Compound	Space group	System	Method	Volume [Å³ per atom]
ZrHfLaNaO6	I-4, tetragonal	-	r²SCAN	13.4
GeGa2Te4	R-3m, rhombohedral	at 1.5 GPa	LDA	25.0